Computed values

Task: estimate the hybrid DFT (HSE06) result for the (110) RhPdZnGa surface (space group F$\bar{4}$3m) (12.7-Å-thick slab).
Answer: DOS within ~0.2 eV of E$_F$ 0.269 states/eV per atom

Task: estimate the hybrid DFT (HSE06) result for a film with its surfaces parallel to the (001) planes of Au$_3$Cu$_2$ (approximately 13 Å in thickness, {111}-oriented in the parent tetragonal frame, zinc in place of the outermost gold).
Answer: DOS within ~0.2 eV of E$_F$ 0.224 states/eV per atom

Task: estimate the DFT (LDA) result for CuInSn (space group P4/nmm).
Answer: DOS within ~0.2 eV of E$_F$ 0.391 states/eV per atom

Q: What does DFT (r2SCAN) give for a film with its surfaces parallel to the (001) planes of BaRhIn$_2$ (around 8 angstroms thick, outermost indium swapped out for magnesium)?
A: The DOS within ~0.2 eV of E$_F$ is 0.530 states/eV per atom.

Task: estimate the hybrid DFT (HSE06) result for the (100) surface of SrPd2InSn (space group P4/nmm) (4.7 Å film).
Answer: DOS within ~0.2 eV of E$_F$ 0.501 states/eV per atom

Task: estimate the DFT (r2SCAN) result for the (110) NbIr$_8$ surface (space group I4/mmm) (11.6-Å-thick slab).
Answer: DOS within ~0.2 eV of E$_F$ 1.067 states/eV per atom

Task: estimate the optB88-vdW result for the (110) Sc$_4$WRu$_5$ surface (space group P4/mmm) (8.9-Å-thick slab).
Answer: DOS within ~0.2 eV of E$_F$ 0.807 states/eV per atom

Task: estimate the hybrid DFT (HSE06) result for HfCoAl (space group P$\bar{6}$2m).
Answer: DOS within ~0.2 eV of E$_F$ 0.504 states/eV per atom

Q: What does DFT (r2SCAN) give for the (010) RhNiCu$_2$ surface (space group C2/m) (3.8-Å-thick slab)?
A: The DOS within ~0.2 eV of E$_F$ is 0.772 states/eV per atom, the spin polarization ratio near the Fermi energy is -45.20 % and the maximum site-projected spin moment is 0.943 μB.

Q: What does DFT (LDA) give for the (110) Ag$_3$Cu$_2$ surface (space group P4mm) (4.0-Å-thick slab) (remark: doubtful)?
A: The DOS within ~0.2 eV of E$_F$ is 0.247 states/eV per atom.

Task: estimate the optB88-vdW result for Y$_2$IrSi$_2$ (space group P4/mbm).
Answer: DOS within ~0.2 eV of E$_F$ 0.499 states/eV per atom

Task: estimate the vdW-DF2 result for the (100) surface of Ta3Mo5 (space group I4/mmm) (11.2 Å film) (remark: doubtful).
Answer: DOS within ~0.2 eV of E$_F$ 0.774 states/eV per atom

Q: What does DFT (r2SCAN) give for ReB2-type RuB2 (space group P63/mmc)?
A: The DOS within ~0.2 eV of E$_F$ is 0.352 states/eV per atom.

Task: estimate the DFT (r2SCAN) result for the (11$\bar{2}$0) Co$_3$PdNi$_2$ surface (space group P$\bar{6}$m2) (7.6-Å-thick slab).
Answer: DOS within ~0.2 eV of E$_F$ 0.934 states/eV per atom, spin polarization ratio near the Fermi energy -66.80 % and maximum site-projected spin moment 2.193 μB

Task: estimate the DFT-PBEsol result for the (100) SrRh$_2$Al$_2$ surface (space group P4/nmm) (6.5-Å-thick slab).
Answer: DOS within ~0.2 eV of E$_F$ 0.485 states/eV per atom

Task: estimate the DFT-PBEsol result for a (0001) film of Pt2Cu (about 13 Å thick, with Pd for the outermost Pt) (remark: doubtful).
Answer: DOS within ~0.2 eV of E$_F$ 0.964 states/eV per atom